{"compound": "amorphous In-Zn oxide (In:Zn = 1:2)", "system": "O atom (bonded to 1 In and 3 Zn; 3.71 Å from the defect) at interstitial H (charge -1; as a hydroxyl; nearest metals Zn at 2.3 Å, Zn at 2.4 Å, Zn at 2.5 Å, In at 2.8 Å and Zn at 3.0 Å)", "method": "r2SCAN", "remark": "such values missed their lab check; a learned potential made the glass; metals trap two of the electrons, and in HSE06 such forms are almost never as stable as charge +1", "quadrupole coupling C_Q of ¹⁷O [MHz]": 2.35, "field-gradient asymmetry η": 0.53}